{"compound": "clean a-HfO2 surface", "system": "reaction Ru(tmm)(CO)3 → RuC7H6O3* (in which its C bonds to the surface's O; Ru(tmm)(CO)3 = tricarbonyl(trimethylenemethane)ruthenium), simulation cell cross-section 1.19 nm²", "method": "r2SCAN+rVV10", "remark": "one patch of a glass that a learned potential made", "net Bader charge of the reacting C atom at the TS [e]": 1.06}
{"compound": "bare TiN(100) surface", "system": "reaction Y(MeCp)3 → C18H20Y* + H* (by C-H scission, on the surface's metal atoms; Y(MeCp)3 = tris(methylcyclopentadienyl)yttrium), simulation cell cross-section 1.16 nm²", "method": "r2SCAN+rVV10", "net Bader charge of the reacting C atom at the TS [e]": -0.41, "net Bader charge of the reacting H atom at the TS [e]": -0.33}
{"compound": "clean Ru(0001) surface", "system": "reaction Ru(EtCp)2 → C14H17Ru* + H* (by C-H scission; Ru(EtCp)2 = bis(ethylcyclopentadienyl)ruthenium) at a full inhibitor layer of FC6H4NH2 (bound by FC6H4NH2 → C6H5NF* + ½ H2; 2.5 per nm²), less one molecule per cell,, simulation cell cross-section 1.57 nm²", "method": "r2SCAN+rVV10", "net Bader charge of the reacting C atom at the TS [e]": -0.28, "net Bader charge of the reacting H atom at the TS [e]": -0.02}
{"compound": "distorted cubic TaN(100), bare", "system": "reaction Ru(chd)(CO)3 → C9H7O3Ru* + H* (by C-H scission, on the surface's metal atoms; Ru(chd)(CO)3 = tricarbonyl(1,3-cyclohexadiene)ruthenium), simulation cell cross-section 1.54 nm²", "method": "r2SCAN+rVV10", "remark": "a structure isn't fully relaxed; other bonds change too; the ideal slab's distortion is peculiar to this cell", "net Bader charge of the reacting C atom at the TS [e]": -0.01, "net Bader charge of the reacting H atom at the TS [e]": -0.28}
{"compound": "clean W(110) surface", "system": "reaction Mo(PhEt)2 → C16H19Mo* + H* (by C-H scission; Mo(PhEt)2 = bis(ethylbenzene)molybdenum) at a full inhibitor layer of aniline (bound by aniline → C6H6N* + ½ H2; 2.7 per nm²), less one molecule per cell,, simulation cell cross-section 1.48 nm²", "method": "r2SCAN+rVV10", "net Bader charge of the reacting C atom at the TS [e]": -0.40, "net Bader charge of the reacting H atom at the TS [e]": -0.10}
{"compound": "bare TiC(100) surface", "system": "reaction Hf(NEtMe)4 → C12H31HfN4* + H* (by C-H scission; Hf(NEtMe)4 = tetrakis(ethylmethylamido)hafnium), simulation cell cross-section 1.21 nm²", "method": "r2SCAN+rVV10", "remark": "crowded by its periodic images", "net Bader charge of the reacting C atom at the TS [e]": 0.31, "net Bader charge of the reacting H atom at the TS [e]": 0.07}
{"compound": "clean Co(0001) surface", "system": "reaction Hf(MeCp)2Me2 → C14H19Hf* + H* (by C-H scission; Hf(MeCp)2Me2 = dimethylbis(methylcyclopentadienyl)hafnium), simulation cell cross-section 1.47 nm²", "method": "r2SCAN+rVV10", "net Bader charge of the reacting C atom at the TS [e]": -0.33, "net Bader charge of the reacting H atom at the TS [e]": -0.07}
{"compound": "native cobalt oxide, modelled as wurtzite CoO(0001) with 5.7 bridging OH/nm²", "system": "reaction O-[C6H11]* + MoO2Cl2 → O-MoOCl2(O[C6H11])* at a full inhibitor layer of 3-hexyne (bound by hexyne + H* → C6H11*; 2.8 per nm²), simulation cell cross-section 1.40 nm²", "method": "r2SCAN+rVV10", "remark": "an unconfirmed saddle; its electronic state is in doubt", "net Bader charge of the reacting C atom at the TS [e]": 0.74, "net Bader charge of the reacting Mo atom at the TS [e]": 2.33}
{"compound": "clean Cu(111) surface", "system": "reaction C8H20NSi* + H2O → SiMe2(nBu)(NMe2) + OH* at a full inhibitor layer of butyl(dimethylamino)dimethylsilane (bound by SiMe2(nBu)(NMe2) → SiC8H20N* + ½ H2; 1.3 per nm²), simulation cell cross-section 1.48 nm²", "method": "r2SCAN+rVV10", "net Bader charge of the reacting C atom at the TS [e]": -1.17, "net Bader charge of the reacting N atom at the TS [e]": -1.42, "net Bader charge of the reacting O atom at the TS [e]": -1.20, "net Bader charge of the reacting H atom at the TS [e]": 0.51}
{"compound": "clean Pt(111) surface", "system": "reaction Ru(acac)2(CO)2 → C12H13O6Ru* + H* (by C-H scission; Ru(acac)2(CO)2 = bis(acetylacetonato)dicarbonylruthenium), simulation cell cross-section 1.67 nm²", "method": "r2SCAN+rVV10", "net Bader charge of the reacting C atom at the TS [e]": -0.13, "net Bader charge of the reacting H atom at the TS [e]": 0.10}
{"compound": "bare NiSi(010), in the setting Pnma, whose b is the shortest axis", "system": "reaction Hf(NMe2)4 → C8H23HfN4* + H* (by C-H scission; Hf(NMe2)4 = tetrakis(dimethylamido)hafnium) at a full inhibitor layer of aniline (bound by aniline → C6H6N* + H*; 2.7 per nm²), 1.13 nm² cell", "method": "r2SCAN+rVV10", "remark": "the slab has a lower form", "net Bader charge of the reacting C atom at the TS [e]": 0.56, "net Bader charge of the reacting H atom at the TS [e]": -0.55}